Simulation summary

HSE06 predicts that the neutral point defect V_{N} (next to 2 Hf and 4 Zr) in monoclinic NbZr5Hf2N8 (P2/m) (vs. pure elements, 32 atoms/cell) (remark: doubtful: it includes the strain energy of another functional's geometry) has a formation energy of 3.35 eV.

PBEsol predicts that a (0 1 0)-oriented monoclinic Sr5Si4 surface (C2/m) (d_slab = 9.6 Å) has a surface energy of 0.89 J/m2.

PBEsol gives the point defect Hg_{Ga} (site 1 of 3) in orthorhombic Ga5Zr3 (Cmcm) (1 out of 20) a substitution energy of 0.89 eV.

optB88-vdW predicts that cubic ordered W0.25Mo0.75 (Fm-3m) has a reflectance at 589 nm of 58.30 %, a refractive index at 589 nm of 4.607, an extinction coefficient at 589 nm of 3.571, a refractive index at 193 nm of 0.785 and an extinction coefficient at 193 nm of 3.000.

r2SCAN+D4+SOC predicts that a two-dimensional crystal of rhombohedral Bi3Te4 (R-3m) (2 monolayers) has a work function of 4.63 eV.

HSE06 predicts that the neutral point defect V_{I} (site 3 of 3) in orthorhombic ordered Rb0.8K0.2I (Immm) (calculated in a cell of 30 atoms) has a computed widest gap near the Fermi level of 3.769 eV, a computed gap between filled and empty levels of 0.352 eV, a net spin moment of the cell of 1 μB and a largest spin moment on one atom of 0.025 μB.

r2SCAN gives a (10-10) film of Sr2Zn6Ga3 (about 13 Å thick (on the ordered crystal's own axes)) a density of states within about 0.2 eV of the Fermi level of 0.400 states/eV per atom.

MACE-MPA-0+D3(BJ) (machine-learned potential) predicts that monoclinic GaScY2N4 (C2/m) has a bulk modulus of 169 GPa.

r2SCAN predicts that a (0 0 1)-oriented tetragonal PtCo surface (P4/nmm) (d_slab = 7.2 Å) has a surface energy of 1.85 J/m2.

PBEsol predicts that a (11-20)-oriented trigonal SnPb2SeTe2 surface (P3m1) (d_slab = 4.4 Å) has an ionization potential of 4.69 eV.

r2SCAN-L gives a (10-10)-oriented hexagonal Al3CuY3Ge2 surface (P-62m) (d_slab = 18.1 Å) (remark: doubtful: it includes the strain energy of another functional's geometry) a surface energy of 1.07 J/m2.

MACE-MPA-0 (machine-learned potential) gives the point defect Mg_{In} (site 2 of 2) in rhombohedral In2ScNaCl6 (R3) (1 out of 8) a substitution energy of -1.13 eV.

r2SCAN predicts that the point defect La_{Sr} (site 1 of 2) in rhombohedral ZnIrSr2 (R3m) (1 out of 14) has a substitution energy of -0.47 eV.

WC predicts that WAlO4 (Cmmm) has a computed band gap of 0.00 eV.

r2SCAN gives the neutral point defect Ga_{Mg} in cubic GaPd2Mg (Fm-3m) (calculated in a cell of 32 atoms) a density of states within about 0.4 eV of the Fermi level of 0.366 states/eV per atom.

r2SCAN predicts that Au substituting for Rh in SrRhZnIn (R3m) (1 in 8) has a density of states within about 0.4 eV of the Fermi level of 0.527 states/eV per atom.

GW (G0W0@r2SCAN) gives triclinic magnesium pyrovanadate a computed widest gap near the Fermi level of 4.974 eV and a computed gap between filled and empty levels of 4.974 eV.

HSEsol gives a (1 1 0)-oriented cubic PdScLiGe surface (F-43m) (d_slab = 6.6 Å) (remark: doubtful: it includes the strain energy of another functional's geometry) a surface energy of 1.34 J/m2.

PBEsol predicts that the (100) surface of Fe3PtNi3 (I4mm) (6.4 Å film) (remark: doubtful: the cell's symmetry or starting geometry may have kept it from a lower structure) has a work function of 4.60 eV.

PBEsol predicts that V3NbCo2 (P4/mmm) has a volume of 12.8 Å³/atom.

MACE-MPA-0 (machine-learned potential) gives a (1 1 0)-oriented tetragonal Al4NiPtRu2 surface (P4mm) (d_slab = 8.5 Å) a surface energy of 1.76 J/m2.

HSE06 gives the point defect P_{S} (site 2 of 2) in a sheet of ordered InSe0.75S0.25 (1 out of 4) an ionization potential of 6.31 eV.

PBEsol gives V4CuAgGa2 (Pm) a bulk modulus of 156 GPa.

HSE06 gives the point defect Si_{N} (6-fold site) in trigonal HfZnN2 (P3m1) (1 out of 18) (remark: doubtful: it includes the strain energy of another functional's geometry) a substitution energy of 4.88 eV.